First-principles data

[r2SCAN] CuCrTe2 (R3m): density = 6.45 g/cm³, cohesive energy = 3.29 eV/atom, states at Fermi level = 0.251 per eV per atom
[r2SCAN] MoP8 (C2/m): density = 3.51 g/cm³, cohesive energy = 3.81 eV/atom, states at Fermi level = 0.10 per eV per atom
[r²SCAN+rVV10] HgBa2As2 (I4/mmm): density = 5.59 g/cm³, energy above competing phases = 72 meV/atom, cohesive energy = 3.28 eV/atom
[r2SCAN] Sr2As2O2Se3 (C2): density = 4.71 g/cm³, energy above competing phases = 20 meV/atom, cohesive energy = 4.11 eV/atom
[r²SCAN+rVV10] ReV2O6Cl2 (P-3m1): density = 4.32 g/cm³, cohesive energy = 5.47 eV/atom, states at Fermi level = 0.13 per eV per atom
[r2SCAN] Hf3Os3BeSi2 (P-62m): density = 14.56 g/cm³, energy above competing phases = -40 meV/atom, cohesive energy = 7.15 eV/atom, states at Fermi level = 0.19 per eV per atom
[r²SCAN+rVV10] CuBiS2 (R-3m): density = 7.14 g/cm³, energy above competing phases = 122 meV/atom, cohesive energy = 3.46 eV/atom; vs measured: CuBiS2 (emplectite, Pnma): density = 6.38 g/cm³
[r2SCAN] NiZrScC3 (P4/nmm): density = 5.72 g/cm³, energy above competing phases = 23 meV/atom, cohesive energy = 6.77 eV/atom, states at Fermi level = 0.25 per eV per atom